DFT results

crystal	case	theory	remark	result
Cl loss from Ta(CH<sub>3</sub>)<sub>3</sub>Cl<sub>2</sub>* to give Ta(CH<sub>3</sub>)<sub>3</sub>Cl* and Cl* on the Al-terminated (110) facet of Al<sub>3</sub>Ta already carrying 17.2 Al adatoms per nm²	slab cell with a surface area of 1.4 nm²	harmonic transition-state theory on r²SCAN+rVV10//rev-vdW-DF2	the same calculation in rev-vdW-DF2 missed its lab check on clean surfaces' barriers; may be too fast, as any rise to the separated fragments isn't counted	log10 of the rate constant of the forward reaction in s⁻¹ at 200 °C 8.8; log10 of the rate constant of the forward reaction in s⁻¹ at 300 °C 9.4; log10 of the rate constant of the forward reaction in s⁻¹ at 400 °C 9.9; log10 of the reactive sticking coefficient at 300 °C -4.0
the reaction Ir(C2H4)2(acac)* → Ir(C2H4)(acac)* + C2H4* on Ir(211) precovered with 7.7 O per nm²	1.82 nm² cell, acac: acetylacetonate	harmonic transition-state theory on rev-vdW-DF2	this method missed its lab check on clean surfaces' barriers; DFT didn't follow the whole path; may be too fast, as any rise to the separated fragments isn't counted	log10 of the rate constant of the forward reaction in s⁻¹ at 200 °C 3.7; log10 of the rate constant of the forward reaction in s⁻¹ at 300 °C 5.3; log10 of the rate constant of the forward reaction in s⁻¹ at 400 °C 6.4; log₁₀ of the reaction probability per gas-surface collision at 300 °C, without blocking by the layer 0.0
dissociation of adsorbed HCOOH into adsorbed HCOO and H on O-precovered Ru(10-15) (8.9 O atoms per nm²)	slab cell with a surface area of 1.35 nm²	harmonic transition-state theory on optB88-vdW//rev-vdW-DF2	the same calculation in rev-vdW-DF2 missed its lab check on clean surfaces' barriers; the layer rearranges into a higher form than its reference, and a lower one may exist; the search may have missed a lower arrangement of the layer	log10 of the rate constant of the forward reaction in s⁻¹ at 200 °C 5.3; log10 of the rate constant of the forward reaction in s⁻¹ at 300 °C 6.7; log10 of the rate constant of the forward reaction in s⁻¹ at 400 °C 7.7; 300 °C reverse rate constant per site at unit coverages, log10(k/s⁻¹) 5.2
SiH<sub>2</sub>I<sub>2</sub>(ad) → SiH<sub>2</sub>I(ad) + I(ad) on Ni/Si-terminated NiSi(111) precovered with 7.8 × 10¹⁴ Ni atoms/cm²	slab cell with a surface area of 1.16 nm²	harmonic transition-state theory on r²SCAN+rVV10//rev-vdW-DF2	the same calculation in rev-vdW-DF2 missed its lab check on clean surfaces' barriers; the surface itself rearranges; an adsorbate has partly split; an adsorbed state may be short-lived; it may split as it lands; the path may rise further; only an estimate, as no saddle converged; further bonds break past the saddle	log10 of the rate constant of the forward reaction in s⁻¹ at 200 °C 11.7; log10 of the rate constant of the forward reaction in s⁻¹ at 300 °C 11.8; log10 of the rate constant of the forward reaction in s⁻¹ at 400 °C 11.8
reaction Ru(CO)4* → Ru(CO)3* + CO* on Ru/Si-terminated CsCl-type RuSi(110) precovered with 16.5 Ru per nm²	slab cell with a surface area of 0.97 nm²	harmonic transition-state theory on r²SCAN+rVV10//rev-vdW-DF2	the same calculation in rev-vdW-DF2 missed its lab check on clean surfaces' barriers; the program warned about an electronic state; an adsorbed state may be short-lived; it may split as it lands; may be too fast, as any rise to the separated fragments isn't counted	log10 of the rate constant of the forward reaction in s⁻¹ at 200 °C 12.6; log10 of the rate constant of the forward reaction in s⁻¹ at 300 °C 12.6; log10 of the rate constant of the forward reaction in s⁻¹ at 400 °C 12.6
the reaction Cu(C2H4)* → Cu* + C2H4* on Al/Cu-terminated θ-CuAl2(101)	-	harmonic transition-state theory on r²SCAN+rVV10//rev-vdW-DF2	the same calculation in rev-vdW-DF2 missed its lab check on barriers	log10 of the rate constant of the forward reaction in s⁻¹ at 200 °C 6.7; log10 of the rate constant of the forward reaction in s⁻¹ at 300 °C 7.6; log10 of the rate constant of the forward reaction in s⁻¹ at 400 °C 8.2; 300 °C reverse rate constant per site at unit coverages, log10(k/s⁻¹) 9.2
Si<sub>2</sub>H<sub>6</sub>* → 2 SiH<sub>3</sub>* at the Si-terminated tetragonal WSi<sub>2</sub>(112) surface covered beforehand by 12.9 O per square nanometre	slab cell with a surface area of 1.24 nm²	harmonic transition-state theory on optB88-vdW//rev-vdW-DF2	the same calculation in rev-vdW-DF2 missed its lab check on clean surfaces' barriers; the surface itself rearranges; may include a further rebuilding of the surface; only an estimate, as no saddle converged	log10 of the rate constant of the forward reaction in s⁻¹ at 200 °C -18.9; log10 of the rate constant of the forward reaction in s⁻¹ at 300 °C -13.2; log10 of the rate constant of the forward reaction in s⁻¹ at 400 °C -9.2; 300 °C reverse rate constant per site at unit coverages, log10(k/s⁻¹) -12.7; log₁₀ of the reaction probability per gas-surface collision at 300 °C, without blocking by the layer -23.4
dissociation of adsorbed Si<sub>2</sub>H<sub>6</sub> into 2 adsorbed SiH<sub>3</sub> on Mo(321) with 3.6 preadsorbed N(CH<sub>3</sub>)<sub>2</sub> per nm²	slab cell with a surface area of 1.11 nm²	harmonic transition-state theory on r²SCAN+rVV10//rev-vdW-DF2	the same calculation in rev-vdW-DF2 missed its lab check on clean surfaces' barriers; an adsorbed state may be short-lived; only a state on top of the layer, and a chemisorbed one may have been missed; it may split as it lands; the layer rearranges into a higher form than its reference, and a lower one may exist; getting through the layer probably has a higher barrier; only an estimate, as no saddle converged	log10 of the rate constant of the forward reaction in s⁻¹ at 200 °C 13.0; log10 of the rate constant of the forward reaction in s⁻¹ at 300 °C 13.1; log10 of the rate constant of the forward reaction in s⁻¹ at 400 °C 13.1
elementary step SiHCl<sub>3</sub>(ads) → SiHCl<sub>2</sub>(ads) + Cl(ads) on CH<sub>2</sub>CHCH<sub>2</sub>-precovered (2.9 nm⁻²) δ-Ni<sub>2</sub>Si(100) with Ni termination, indexed in the b < a < c setting	slab cell with a surface area of 1.05 nm²	harmonic transition-state theory on rev-vdW-DF2	this method missed its lab check on clean surfaces' barriers; the layer rearranges into a higher form than its reference, and a lower one may exist; a pose with a barely broken bond is lower; an adsorbed state may be short-lived; the barrier may be too high, as the path starts above the reactants' lowest state	log10 of the rate constant of the forward reaction in s⁻¹ at 200 °C 8.2; log10 of the rate constant of the forward reaction in s⁻¹ at 300 °C 9.0; log10 of the rate constant of the forward reaction in s⁻¹ at 400 °C 9.5
elementary step *Al(CH<sub>3</sub>CH(CH<sub>2</sub>)CH<sub>3</sub>)(acac) → *Al(CH<sub>3</sub>CH(CH<sub>2</sub>)CH<sub>3</sub>) + *acac on the Al/Ru termination of RuAl(110)	acac: acetylacetonate	harmonic transition-state theory on RPBE//rev-vdW-DF2	DFT didn't follow the whole path	log10 of the rate constant of the forward reaction in s⁻¹ at 200 °C 6.3; log10 of the rate constant of the forward reaction in s⁻¹ at 300 °C 7.7; log10 of the rate constant of the forward reaction in s⁻¹ at 400 °C 8.7; 300 °C reverse rate constant per site at unit coverages, log10(k/s⁻¹) 8.7
CHCHCHCHC* dissociating to CHCHC* + C<sub>2</sub>H<sub>2</sub>* on Si/Ti-terminated C54 TiSi<sub>2</sub>(131) in the a < b < c axis convention	-	harmonic transition-state theory on RPBE//rev-vdW-DF2	the barrier may be too low, as DFT didn't follow the whole path	log10 of the rate constant of the forward reaction in s⁻¹ at 200 °C 0.0; log10 of the rate constant of the forward reaction in s⁻¹ at 300 °C 2.3; log10 of the rate constant of the forward reaction in s⁻¹ at 400 °C 3.9; 300 °C reverse rate constant per site at unit coverages, log10(k/s⁻¹) 0.2
the reaction MoH2(NH3)Cp2* → MoH(NH3)Cp2* + H* on Mo/N-terminated β-Mo2N(001)	-	harmonic transition-state theory on r²SCAN+rVV10//rev-vdW-DF2	the same calculation in rev-vdW-DF2 missed its lab check on barriers; an adsorbate's ring lies on the surface, and has nearly left its metal; the barrier may be far too high, as the path may not begin at the reactant's lowest pose	log10 of the rate constant of the forward reaction in s⁻¹ at 200 °C 4.7; log10 of the rate constant of the forward reaction in s⁻¹ at 300 °C 6.4; log10 of the rate constant of the forward reaction in s⁻¹ at 400 °C 7.6; 300 °C reverse rate constant per site at unit coverages, log10(k/s⁻¹) 7.3
reaction of adsorbed cyclo[C(O)CHCH<sub>2</sub>CHCHCHCHCH] with adsorbed O to adsorbed cyclo[C(O)CCH<sub>2</sub>CHCHCHCHCH] and OH on Rh(100)	-	harmonic transition-state theory on RPBE//rev-vdW-DF2	-	log₁₀(k<sub>1</sub>/s⁻¹), forward step, per site with θ = 1 for each adsorbed reactant, T = 200 °C 3.0; log₁₀(k<sub>1</sub>/s⁻¹), forward step, per site with θ = 1 for each adsorbed reactant, T = 300 °C 4.6; log₁₀(k<sub>1</sub>/s⁻¹), forward step, per site with θ = 1 for each adsorbed reactant, T = 400 °C 5.8; 300 °C reverse rate constant per site at unit coverages, log10(k/s⁻¹) 7.9
reaction Si<sub>2</sub>Cl<sub>6</sub>* → SiCl<sub>2</sub>SiCl<sub>3</sub>* + Cl* on Si-terminated TaSi<sub>2</sub>(10-12) precovered with 6.5 CH<sub>3</sub> per nm²	slab cell with a surface area of 1.53 nm²	harmonic transition-state theory on rev-vdW-DF2	this method missed its lab check on clean surfaces' barriers; the surface itself rearranges; the barrier may be too low, as DFT didn't follow the whole path; may be too fast, as any rise to the separated fragments isn't counted	log10 of the rate constant of the forward reaction in s⁻¹ at 200 °C 6.4; log10 of the rate constant of the forward reaction in s⁻¹ at 300 °C 7.6; log10 of the rate constant of the forward reaction in s⁻¹ at 400 °C 8.5; log₁₀ of the reaction probability per gas-surface collision at 300 °C, without blocking by the layer -5.6
reaction Co(iPr-dad)2* → Co(CH3CH(CH3)NCHCNCH(CH3)CH3)(iPr-dad)* + H* on Si-terminated CoSi2(111) precovered with 6.1 Co per nm²	1.49 nm² cell, iPr-dad: 1,4-diisopropyl-1,4-diazabutadiene	harmonic transition-state theory on optB88-vdW//rev-vdW-DF2	the same calculation in rev-vdW-DF2 missed its lab check on clean surfaces' barriers; may be too fast, as any rise to the separated fragments isn't counted	log10 of the rate constant of the forward reaction in s⁻¹ at 200 °C 12.8; log10 of the rate constant of the forward reaction in s⁻¹ at 300 °C 12.9; log10 of the rate constant of the forward reaction in s⁻¹ at 400 °C 12.9; log10 of the reactive sticking coefficient at 300 °C 0.0
surface step AlH<sub>2</sub>* + NiCl<sub>2</sub>* → AlH<sub>2</sub>Cl* + NiCl* on the aluminum-terminated (10-11) face of Ni<sub>2</sub>Al<sub>3</sub>	-	harmonic transition-state theory on optB88-vdW//rev-vdW-DF2	the same calculation in rev-vdW-DF2 missed its lab check on barriers	log₁₀(k<sub>1</sub>/s⁻¹), forward step, per site with θ = 1 for each adsorbed reactant, T = 200 °C 5.5; log₁₀(k<sub>1</sub>/s⁻¹), forward step, per site with θ = 1 for each adsorbed reactant, T = 300 °C 6.8; log₁₀(k<sub>1</sub>/s⁻¹), forward step, per site with θ = 1 for each adsorbed reactant, T = 400 °C 7.7; 300 °C reverse rate constant per site at unit coverages, log10(k/s⁻¹) 5.1
the reaction NH* → H* + N* on Pt(111)	-	harmonic transition-state theory on RPBE//rev-vdW-DF2	-	log10 of the rate constant of the forward reaction in s⁻¹ at 200 °C 1.0; log10 of the rate constant of the forward reaction in s⁻¹ at 300 °C 3.2; log10 of the rate constant of the forward reaction in s⁻¹ at 400 °C 4.7; 300 °C reverse rate constant per site at unit coverages, log10(k/s⁻¹) 4.8
HfBr<sub>2</sub>* + H* → HfBr* + HBr* on the Si-terminated HfSi(210) surface (b < c < a)	-	harmonic transition-state theory on rev-vdW-DF2	this method missed its lab check on barriers; the saddle is mainly another motion than the bond's breaking	log₁₀(k<sub>1</sub>/s⁻¹), forward step, per site with θ = 1 for each adsorbed reactant, T = 200 °C -14.5; log₁₀(k<sub>1</sub>/s⁻¹), forward step, per site with θ = 1 for each adsorbed reactant, T = 300 °C -9.5; log₁₀(k<sub>1</sub>/s⁻¹), forward step, per site with θ = 1 for each adsorbed reactant, T = 400 °C -6.0; 300 °C reverse rate constant per site at unit coverages, log10(k/s⁻¹) 11.7
elementary step H<sub>2</sub>(ads) + I(ads) → HI(ads) + H(ads) on Mo/Si-terminated tetragonal MoSi<sub>2</sub>(110)	-	harmonic transition-state theory on rev-vdW-DF2	this method missed its lab check on barriers	log₁₀(k<sub>1</sub>/s⁻¹), forward step, per site with θ = 1 for each adsorbed reactant, T = 200 °C -1.0; log₁₀(k<sub>1</sub>/s⁻¹), forward step, per site with θ = 1 for each adsorbed reactant, T = 300 °C 1.3; log₁₀(k<sub>1</sub>/s⁻¹), forward step, per site with θ = 1 for each adsorbed reactant, T = 400 °C 3.0; 300 °C reverse rate constant per site at unit coverages, log10(k/s⁻¹) 11.9
reaction AlH2(acac)* → AlH(acac)* + H* on Al-terminated NiAl(100)	acac: acetylacetonate	harmonic transition-state theory on optB88-vdW//rev-vdW-DF2	the same calculation in rev-vdW-DF2 missed its lab check on barriers; a bond is so stretched that an adsorbate may be little more than its pieces	log10 of the rate constant of the forward reaction in s⁻¹ at 200 °C 10.1; log10 of the rate constant of the forward reaction in s⁻¹ at 300 °C 10.7; log10 of the rate constant of the forward reaction in s⁻¹ at 400 °C 11.1
the reaction Si2H6* → 2 SiH3* on Si-terminated NiSi2(111) precovered with 1.7 PF3 per nm²	1.15 nm² cell	harmonic transition-state theory on rev-vdW-DF2	this method missed its lab check on clean surfaces' barriers; only an estimate, as no saddle converged	log10 of the rate constant of the forward reaction in s⁻¹ at 200 °C 3.9; log10 of the rate constant of the forward reaction in s⁻¹ at 300 °C 5.2; log10 of the rate constant of the forward reaction in s⁻¹ at 400 °C 6.1; log₁₀ of the reaction probability per gas-surface collision at 300 °C, without blocking by the layer -6.4
elementary step CpAl(CH<sub>3</sub>CH(CH<sub>2</sub>)CH<sub>3</sub>)2* → CpAl(CH<sub>3</sub>CH(CH<sub>2</sub>)CH<sub>3</sub>)* + CH<sub>3</sub>CH(CH<sub>2</sub>)CH<sub>3</sub>* over IrAl(110) with mixed Al/Ir termination	-	harmonic transition-state theory on RPBE//rev-vdW-DF2	an adsorbate's ring lies on the surface, and has nearly left its metal	log10 of the rate constant of the forward reaction in s⁻¹ at 200 °C 9.9; log10 of the rate constant of the forward reaction in s⁻¹ at 300 °C 10.4; log10 of the rate constant of the forward reaction in s⁻¹ at 400 °C 10.8; 300 °C reverse rate constant per site at unit coverages, log10(k/s⁻¹) 3.7
reaction Al(N(CH3)2)2* → Al(N(CH3)2)* + N(CH3)2* on Al/Rh-terminated RhAl(110) precovered with 11.9 Al per nm²	slab cell with a surface area of 1.01 nm²	harmonic transition-state theory on RPBE//rev-vdW-DF2	-	log10 of the rate constant of the forward reaction in s⁻¹ at 200 °C 2.3; log10 of the rate constant of the forward reaction in s⁻¹ at 300 °C 4.1; log10 of the rate constant of the forward reaction in s⁻¹ at 400 °C 5.4; 300 °C reverse rate constant per site at unit coverages, log10(k/s⁻¹) 3.7
surface reaction W(CH₃)Br₄(ads) + H(ads) → WBr₄(ads) + CH₄(ads) on W(110)	-	harmonic transition-state theory on optB88-vdW//rev-vdW-DF2	the same calculation in rev-vdW-DF2 missed its lab check on barriers; the barrier may be far too high, as the path may not begin at the reactant's lowest pose; the path's real top is probably higher; only an estimate, as no saddle converged	log₁₀(k<sub>1</sub>/s⁻¹), forward step, per site with θ = 1 for each adsorbed reactant, T = 200 °C 5.0; log₁₀(k<sub>1</sub>/s⁻¹), forward step, per site with θ = 1 for each adsorbed reactant, T = 300 °C 6.5; log₁₀(k<sub>1</sub>/s⁻¹), forward step, per site with θ = 1 for each adsorbed reactant, T = 400 °C 7.6; 300 °C reverse rate constant per site at unit coverages, log10(k/s⁻¹) 2.9
reaction Sc(Me-amd)3* → Sc(CH3NC(CH3)NCH2)(Me-amd)2* + H* on Al/Sc-terminated Al3Sc(111) precovered with 3.4 C2H5 per nm²	2.03 nm² cell, Me-amd: N,N'-dimethylacetamidinate	harmonic transition-state theory on r²SCAN+rVV10//rev-vdW-DF2	the same calculation in rev-vdW-DF2 missed its lab check on clean surfaces' barriers; may be too fast, as any rise to the separated fragments isn't counted	log10 of the rate constant of the forward reaction in s⁻¹ at 200 °C 3.2; log10 of the rate constant of the forward reaction in s⁻¹ at 300 °C 4.9; log10 of the rate constant of the forward reaction in s⁻¹ at 400 °C 6.0; log₁₀ of the reaction probability per gas-surface collision at 300 °C, without blocking by the layer -6.6
decomposition of Si<sub>3</sub>H<sub>8</sub>* to SiH<sub>3</sub>SiH<sub>2</sub>SiH<sub>2</sub>* + H* over Co/Si-terminated CoSi(100) in the presence of preadsorbed atomic chlorine (8.5 atoms/nm²)	slab cell with a surface area of 1.17 nm²	harmonic transition-state theory on RPBE//rev-vdW-DF2	the surface itself rearranges; it may split as it lands; the layer rearranges into a higher form than its reference, and a lower one may exist; the reactant is unbound in this method, so this means little	log10 of the rate constant of the forward reaction in s⁻¹ at 200 °C -7.9; log10 of the rate constant of the forward reaction in s⁻¹ at 300 °C -4.6; log10 of the rate constant of the forward reaction in s⁻¹ at 400 °C -2.2
the reaction Hf(NH2)F2* → Hf(HF)(NH)F* on Hf/N-terminated HfN(100)	-	harmonic transition-state theory on RPBE//rev-vdW-DF2	no saddle, and the path may rise further	log10 of the rate constant of the forward reaction in s⁻¹ at 200 °C -16.1; log10 of the rate constant of the forward reaction in s⁻¹ at 300 °C -10.8; log10 of the rate constant of the forward reaction in s⁻¹ at 400 °C -7.1; log₁₀ of the backward rate constant k<sub>b</sub> (s⁻¹) at 300 °C 6.9
CH<sub>2</sub>NH* → CH<sub>2</sub>N* + H*, Al/Cu-terminated η2-CuAl(001), axes b < c < a	-	harmonic transition-state theory on optB88-vdW//rev-vdW-DF2	the same calculation in rev-vdW-DF2 missed its lab check on barriers	log10 of the rate constant of the forward reaction in s⁻¹ at 200 °C -3.1; log10 of the rate constant of the forward reaction in s⁻¹ at 300 °C 0.1; log10 of the rate constant of the forward reaction in s⁻¹ at 400 °C 2.4; 300 °C reverse rate constant per site at unit coverages, log10(k/s⁻¹) 2.4; log10 of the reactive sticking coefficient at 300 °C 0.0